Calculated properties

When the rhombohedral Y$_2$NO (11-20) surface (R-3m, No. 166) (10.2-Å-thick slab) is calculated with HISS, the density of states within about 0.2 eV of the Fermi level is 0.221 states/eV per atom. We ran HSE03+SOC on the orthorhombic ZnPtSr (010) surface (Pnma, No. 62) (4.4-Å-thick slab) (remark: doubtful: it includes the strain energy of another functional's geometry) and found that its surface energy is 0.6 J/m2. When tin at the thallium position in cubic TlNaRb$_2$F$_6$ (Fm-3m, No. 225) (1/4 substitution) is calculated with TM (remark: doubtful: it includes the strain energy of another functional's geometry), the substitution energy is -1.9 eV. When ruthenium at the cobalt position (next to 8 Co) in rhombohedral Co$_5$Fe$_3$ (R-3m, No. 166) (1/20 substitution) is calculated with BEEF-vdW (remark: doubtful: it includes the strain energy of another functional's geometry), the substitution energy is 0.5 eV. When monoclinic InGeTe$_3$ (P2$_1$/m, No. 11) is calculated with r2SCAN, the density of states within about 0.2 eV of the Fermi level is 0.347 states/eV per atom. When a neutral native hafnium interstitial in monoclinic NiNbHfSi$_2$ (C2/m, No. 12) (30-atom simulation cell) is calculated with HSE06, the density of states within about 0.4 eV of the Fermi level is 0.326 states/eV per atom. When monoclinic Ga$_4$AlBN$_4$Bi$_2$ (Cm, No. 8) is calculated with HSE06 (remark: doubtful: it includes the strain energy of another functional's geometry), the energy of formation is 0.0 eV/atom. When hexagonal YMg$_6$Ca$_2$ (P6/mmm, No. 191) is calculated with PBEsol, the lowest optical phonon at the zone centre (negative if imaginary) is 85.46 cm⁻¹. We ran LDA on Br substituting for Se (6-fold site) in Sb10Se3 (R-3m) (1 in 12) and found that its density of states within about 0.4 eV of the Fermi level is 0.216 states/eV per atom. When the hexagonal CoRu$_2$ (11-20) surface (P-6m2, No. 187) (5.3-Å-thick slab) is calculated with r2SCAN+rVV10 (remark: doubtful), the work function is 4.5 eV. We ran r2SCAN on molybdenum at the chromium position in cubic AlRuCrHf (F-43m, No. 216) (1/8 substitution) and found that its lattice constant a is 6.294 Å, its mean distance from the doped site to its 8 nearest neighbours is 2.730 Å and its change in volume per atom is 0.746 %. We ran HSE06 on monoclinic Ir$_5$Nb (P2/m, No. 10) and found that its calculated band gap is 0.0 eV. We ran r2SCAN on selenium at the tellurium position (site 3 of 5) in monoclinic Ge$_7$S$_2$Te$_5$ (Cm, No. 8) (1/15 substitution) and found that its substitution energy is -0.3 eV. When the (10-10) surface of PbAl2ZrO6 (P-3m1) (11.9 Å film) is calculated with r2SCAN, the ionization energy is 5.1 eV. When the tetragonal Tl$_2$SeBr$_6$ (101) surface (I4/m, No. 87) (5.9-Å-thick slab) is calculated with HSE06, the electron affinity is 4.4 eV. We ran HSE06 on the tetragonal ZrY$_2$P$_3$ (100) surface (I4/mmm, No. 139) (3.9-Å-thick slab) (remark: doubtful: it includes the strain energy of another functional's geometry) and found that its surface energy is 1.4 J/m2.